DFT results

[LDA] Nb2Cu (P4/nmm): electronic DOS in a window of about ±0.2 eV centered on the Fermi energy = 0.771 states/eV per atom